Simulation summary

compound & symmetry & method & result \\
\hline
AsSe$_5$Y$_6$ & C2/m, No. 12 & r²SCAN & ⟨q$_{Bader}$⟩(Y) 1.71 e; ⟨q$_{Bader}$⟩(As) -2.15 e; ⟨q$_{Bader}$⟩(Se) -1.62 e \\
Br$_8$HgNp$_2$ & C2/m, No. 12 & HSE06 & calculated smallest direct gap 0.86 eV \\